DFT results

Crystal, Space group, System, Theory, Remark, Result
potassium hexafluorogermanate, P3̄m1, vacancy on the F sublattice, r²SCAN with HSE06 band edges, -, "spectral width of the emission at room temperature (h⁺ capture, initial q = 0) 0.97 eV"
C12H24MgO2, P-1, "(010) surface, ending in H (out of H2C) over H (out of 4 H), H, half a plane of C, half a plane of C, 3 H (out of 4 H), H, HC (out of H2C) and H2C, from the bulk band edges", hybrid DFT (HSE06), -, IP 4.0 eV
m-hafnia, -, Al-for-Hf substitution neighboring an Al-for-Hf substitution, DFT (r2SCAN), -, lowest energy found at a separation of 4.54 Å relative to the nearest-neighbor pair (charge state -2) 0.03 eV
Hg₀.₆₃₆Pb₀.₃₆₄Te, Cm, random alloy, r²SCAN+rVV10, "The cell didn't keep the structure that is given, since its atoms moved up to 2.8 Å from their sites and it was strained by 33%, so its values are those of a distorted form; The semilocal gap was 0.11 eV narrower at other k-points than at the end members' valleys, so the gap is too wide by about that", average Hg–Te bond length 3.10 Å; average Pb–Te bond length 3.32 Å
SnCa₂Ge₂, P4/mbm, "neutral vacancy on the Ca sublattice, Ca-rich chemical potentials", DFT (r2SCAN), -, formation energy before geometry optimization 3.25 eV
rutile titanium dioxide, P4₂/mnm, vacancy on the Ti sublattice neighboring a F-for-O substitution, DFT (r2SCAN), sensitive to the host's soft mode; the host may rearrange around F_O–v_Ti(+1); F_O–v_Ti can rearrange into a lower defect, (3−/+) transition level above the valence band 0.31 eV
2H-WSe2, P63/mmc, interstitial Ru, r²SCAN+rVV10 with HSE06 band edges, -, "spectral width of the emission at room temperature (h⁺ capture, initial q = -1) 0.18 eV"
O3-RhNaO₂, -, Mg-for-Na substitution, r²SCAN with HSE06 band edges, further charges may be stable, unpaired electron count at charge +1 0.00; unpaired electron count at charge 0 1
In₀.₉₄₅Sb₀.₀₅₅P, F4̄3m, random alloy, r²SCAN+rVV10, -, avg. NN spacing (In–P) 2.55 Å; avg. NN spacing (Sb–P) 2.66 Å
4H-silicon carbide, P6₃mc, P-for-Si substitution neighboring a P-for-C substitution, hybrid DFT (HSE06), -, metastable (+/2+) double donor level above the valence band 2.47 eV; metastable (+/2+) double donor level below the conduction band 0.67 eV; metastable (0/+) donor level above the valence band 2.46 eV; metastable (0/+) donor level below the conduction band 0.68 eV
ordered Hg₀.₂₅Cd₀.₇₅Cl₂, R3̄m, "vacancy on the Cd sublattice, assuming phase equilibrium with the bulk decomposition products", r²SCAN+rVV10 with HSE06 band edges, -, formation energy for EF in the middle of the band gap 2.16 eV
quartz (silica), P3₂21, F-for-O substitution neighboring a B-for-Si substitution, PBE0, -, complex binding energy (isolated defects minus complex) for B(Si) (q = -1) + F(O) (q = +1) ⇌ (B(Si)-F(O)) (q = 0) 3.21 eV